Computed values

Compound, Space group, Case, Theory, Remark, Result
polar orthorhombic (Pca21) Hf0.5Zr0.5O2 with Nb on 12.5% of the cation sites and N on 6.25% of the anion sites, -, "stress-free, one quasi-random Hf14Zr14Nb4O60N4 cell, uniform polarization reversal through the tetragonal structure", DFT (LDA), not checked against measurements; the tetragonal structure is distorted, "energy barrier for polarization reversal 60.3 meV per formula unit; reaction energy of polarization switching, E_final − E_initial, without dopant rearrangement -2.4 meV per formula unit; switched charge density along c divided by two (Ps) 57.6 μC cm⁻²"
"SiO2 (amorphous, 4.1 surface OH per nm²)", -, "C atom (in a molecule with no bond to the surface; bonded to 2 O and C) of intact adsorbed CF3COOH, adsorption density 0.69 nm⁻²", r²SCAN on r²SCAN+rVV10 geometries, "one small patch, and a learned potential made the glass; the surface is metastable, as it has a lower form", "ground-state Bader charge of C 1.74 e; Q_Bader of C (final state, incl. core-hole charge) 0.61 e; adsorbate Bader electron gain in the core-hole state (overstates charge transfer) 0.09"
"Ru(0001), with a quarter layer of O in hcp hollows (2×2)", -, "N atom (bonded to H and 2 C, and to Ru of the surface) of intact adsorbed HNMe2, coverage 0.99 per nm²", r²SCAN ΔSCF on r²SCAN+rVV10 geometries, "its lab check passed, but had no case like this", N 1s XPS peak position on a Fermi-referenced binding-energy scale calibrated with one measured line 399.75 eV
isolated neutral Tc–Hg diatomic system, -, "lowest electronic state found, relative to the separated-atom limit", scalar-relativistic r²SCAN, not checked against measurements; r2SCAN's free Tc atom has a configuration that isn't the lowest in CCSD(T), pair interaction energy at an interatomic distance of 1.1 Å 174.3 eV; pair interaction energy at an interatomic distance of 1.2 Å 113.5 eV; pair interaction energy at an interatomic distance of 1.3 Å 75.34 eV; pair interaction energy at an interatomic distance of 1.4 Å 50.68 eV; pair interaction energy at an interatomic distance of 1.5 Å 34.52 eV; pair interaction energy at an interatomic distance of 1.6 Å 23.27 eV
gas-phase reaction BH2OH → BH2O + H, -, -, a collision-limit estimate on r²SCAN-D4//PBE0-D3(BJ) with Lindemann falloff, not checked against measurements, "log10(k_max / s⁻¹) at 300 °C in 100 Pa N2, with k_max an upper bound on the rate constant -21.8"
a-HfO2 with an OH site density of 6.7 sites/nm², -, "reaction O-H* + Ru(EtCp)2 → O-Ru(EtCp)* + EtCpH (Ru(EtCp)2 = bis(ethylcyclopentadienyl)ruthenium) at a full inhibitor layer of ethanol (bound by EtOH + OH* → C2H5O* + H2O; 5.9 per nm²), 1.19 nm² surface unit cell, gas-phase pressure of 10 Pa", transition-state theory on optB88-vdW//r²SCAN+rVV10, "not checked against measurements; from a constrained structure, not a true saddle; one patch of a glass that a learned potential made; the final products' energy is unknown; with estimated vibrations", "log10 of the site-normalised net rate (s⁻¹) at 150 °C, parallel reactions not considered -69.4; log10 of the site-normalised net rate (s⁻¹) at 250 °C, parallel reactions not considered -56.5; log10 of the site-normalised net rate (s⁻¹) at 350 °C, parallel reactions not considered -47.7"
gas-phase dissociative ionization e⁻ + SbCl2(NHMe) → SbCl2⁺ + NHMe + 2 e⁻, -, -, CCSD(T)//ωB97X-D3(BJ), not checked against measurements, thermodynamic threshold (T = 0 K) 10.98 eV
amorphous gallium zinc oxide with an atomic Ga:Zn ratio of 1:5, -, "Zn atom (neighbours O at 1.97, 2.03 and 2.30 Å; H at 1.56 Å; nearest metal Zn at 2.70 Å; 1.56 Å from the defect) at interstitial H (charge -1; as H on metal; nearest metals Zn at 1.6 Å, Zn at 2.7 Å, Zn at 2.8 Å, Zn at 3.0 Å and Zn at 3.2 Å)", DFT-r2SCAN, such values missed their lab check; a learned potential made the glass; usually not the lowest form at this charge; includes a lasting rearrangement of the glass, ⁶⁷Zn NMR quadrupolar coupling parameter C_Q -34.0 MHz; EFG asymmetry parameter η 0.79
CH3Cl* decomposition to CH3* + Cl* on the Si termination of C49-TiSi2(021) in the a < c < b cell setting, -, -, harmonic transition-state theory on RPBE//rev-vdW-DF2, -, "log10(kf/s⁻¹) at 200 °C 5.9; log10(kf/s⁻¹) at 300 °C 7.0; log10(kf/s⁻¹) at 400 °C 7.9; log10(k_rev/s⁻¹) at 300 °C, per site at unit coverages -7.2; log10 of the fraction of gas-phase collisions with the surface that lead to reaction at 300 °C -8.1"
bare (100)-oriented TiN surface, -, "ordered monolayer of the sulfonic acid C12H26O3S (R-SO3H → RSO3* + ½ H2, R = dodecyl), 2-molecule cell, 4.48 molecules/nm²", optB88-vdW on rev-vdW-DF2 geometries, this kind of calculation missed its lab check; such changes were mostly too negative; noisy by about 0.05 eV, work function shift ΔΦ on coating 0.77 eV
disordered RuO2 adlayer on Ru(0001) with surface OH coverage of 3.8 per nm² (model of native RuOx on Ru), -, "tricarbonyl(trimethylenemethane)ruthenium adsorbed on a full inhibitor layer of bis(dimethylamino)dimethylsilane (bound by SiMe2(NMe2)2 + H* → SiC4H12N* + C2H7N; 1.9 per nm²), 1.57 nm² surface unit cell, gas-phase pressure of 10 Pa", transition-state theory on optB88-vdW//r²SCAN+rVV10, not checked against measurements; its electronic state is in doubt; one patch of a glass that a learned potential made; with estimated vibrations, "lg θeq for molecular adsorption at 250 °C, with no reactions considered -7.4"
GaCa, Cmcm, "r²SCAN meta-GGA geometry, axes labelled b, c, a from longest to shortest", HSE06 + Boltzmann transport with a constant mean free path, not checked against measurements; the lattice has imaginary phonons at 295 K in one or more functionals, "orbital magnetoresistance with the field perpendicular to the current (three-axis average, field × mean free path = 100 T nm) 0.79 %; orbital magnetoresistance with the field perpendicular to the current (three-axis average, field × mean free path = 1000 T nm) 24 %; longitudinal orbital magnetoresistance Δρ/ρ at Bℓ = 100 T nm, averaged over three axes 0.21 %; longitudinal orbital magnetoresistance Δρ/ρ at Bℓ = 1000 T nm, averaged over three axes 5.3 %"